First-principles data

DFT-r2SCAN predicts that half-Heusler LiZnSb has an occupation n_3d per Zn atom of 10, a barycentre of the filled part of the Zn 3d band referenced to the valence band edge E<sub>v</sub> of -7.60 eV, an occupation n_5s per Sb atom of 1.7, a barycentre of the filled part of the Sb 5s band referenced to the valence band edge E<sub>v</sub> of -9.73 eV, an occupation n_5p per Sb atom of 4.7 and a barycentre of the filled part of the Sb 5p band referenced to the valence band edge E<sub>v</sub> of -2.75 eV.
r2SCAN+rVV10 predicts that H<sub>9</sub>Si<sub>3</sub>N (space group P-1) has an occupation n_2p per N atom of 4.6, a barycentre of the filled part of the N 2p band referenced to the valence band edge E<sub>v</sub> of -3.58 eV, an occupation n_1s per H atom of 1.1, a barycentre of the filled part of the H 1s band referenced to the valence band edge E<sub>v</sub> of -3.31 eV, an occupation n_3p per Si atom of 2.1 and a barycentre of the filled part of the Si 3p band referenced to the valence band edge E<sub>v</sub> of -3.08 eV.
DFT-r2SCAN predicts that KSb<sub>2</sub>O<sub>4</sub>H<sub>2</sub>Te<sub>2</sub> (space group R-3) has an occupation n_3p per K atom of 6.0, a barycentre of the filled part of the K 3p band referenced to the valence band edge E<sub>v</sub> of -14.01 eV, an occupation n_5s per Sb atom of 1.5, a barycentre of the filled part of the Sb 5s band referenced to the valence band edge E<sub>v</sub> of -7.82 eV, an occupation n_5p per Sb atom of 1.6 and a barycentre of the filled part of the Sb 5p band referenced to the valence band edge E<sub>v</sub> of -5.13 eV.
DFT-r2SCAN gives MnPt<sub>12</sub>In<sub>3</sub> (space group P4/mmm) an occupation n_3d per Mn atom of 5.5, a centre of gravity of the occupied Mn 3d states with respect to the Fermi energy of -2.83 eV, an occupation n_5d per Pt atom of 9.0, a centre of gravity of the occupied Pt 5d states with respect to the Fermi energy of -3.22 eV, an occupation n_5s per In atom of 1.2 and a centre of gravity of the occupied In 5s states with respect to the Fermi energy of -6.45 eV.
r2SCAN+rVV10 gives AgTeSe2 (space group P4/mmm) an occupation n_4p per Se atom of 4.5 and a centre of gravity of the occupied Se 4p states with respect to the Fermi energy of -3.38 eV.
DFT-r2SCAN gives Ca2Pt4GaGe3 (space group P-4m2) an occupation n_5d per Pt atom of 9.1, a centre of gravity of the occupied Pt 5d states with respect to the Fermi energy of -3.92 eV, an occupation n_4s per Ga atom of 1.3, a centre of gravity of the occupied Ga 4s states with respect to the Fermi energy of -6.82 eV, an occupation n_4p per Ga atom of 2.3 and a centre of gravity of the occupied Ga 4p states with respect to the Fermi energy of -3.75 eV.
DFT-r2SCAN gives PtCu<sub>3</sub>Au<sub>2</sub> (space group Cmmm) an occupation n_5d per Pt atom of 9.2, a centre of gravity of the occupied Pt 5d states with respect to the Fermi energy of -2.99 eV, an occupation n_3d per Cu atom of 9.8, a centre of gravity of the occupied Cu 3d states with respect to the Fermi energy of -2.43 eV, an occupation n_5d per Au atom of 9.7 and a centre of gravity of the occupied Au 5d states with respect to the Fermi energy of -4.83 eV.
DFT-r2SCAN predicts that VNiGe (space group P2<sub>1</sub>/m) has an occupation n_4p per Ge atom of 3.3 and a centre of gravity of the occupied Ge 4p states with respect to the Fermi energy of -4.01 eV.
DFT-r2SCAN gives BaPt<sub>5</sub>Si<sub>3</sub> (space group Cmcm) an occupation n_5p per Ba atom of 6.0, a centre of gravity of the occupied Ba 5p states with respect to the Fermi energy of -13.23 eV, an occupation n_5d per Pt atom of 9.0, a centre of gravity of the occupied Pt 5d states with respect to the Fermi energy of -3.93 eV, an occupation n_3p per Si atom of 2.9 and a centre of gravity of the occupied Si 3p states with respect to the Fermi energy of -4.44 eV.
DFT-r2SCAN gives Mg<sub>2</sub>Ir<sub>2</sub>Zn<sub>3</sub> (space group C2/m) an occupation n_5d per Ir atom of 8.6, a centre of gravity of the occupied Ir 5d states with respect to the Fermi energy of -2.52 eV, an occupation n_3d per Zn atom of 10 and a centre of gravity of the occupied Zn 3d states with respect to the Fermi energy of -7.49 eV.
r2SCAN+rVV10 gives Bi<sub>2</sub>Sn<sub>2</sub>Se<sub>5</sub> (space group P-3m1) an occupation n_6s per Bi atom of 2.0, a barycentre of the filled part of the Bi 6s band referenced to the valence band edge E<sub>v</sub> of -10.79 eV, an occupation n_6p per Bi atom of 2.4, an occupation n_5s per Sn atom of 1.9, a barycentre of the filled part of the Sn 5s band referenced to the valence band edge E<sub>v</sub> of -5.84 eV and an occupation n_5p per Sn atom of 1.7.
DFT-r2SCAN gives Ba<sub>2</sub>Zn<sub>3</sub>Ge<sub>5</sub> (space group Ibam) an occupation n_5p per Ba atom of 6.0, a centre of gravity of the occupied Ba 5p states with respect to the Fermi energy of -13.89 eV, an occupation n_3d per Zn atom of 10, a centre of gravity of the occupied Zn 3d states with respect to the Fermi energy of -7.66 eV, an occupation n_4s per Ge atom of 1.7 and a centre of gravity of the occupied Ge 4s states with respect to the Fermi energy of -8.42 eV.